At the LDA level, intermetallic VCr₃Ru₄ (Im3̄m, no. 229) (remark: doubtful: it includes the strain energy of another functional's geometry) shows an energy of mixing from VRu and CrRu in the Pm-3m structure of -7.262 meV/atom.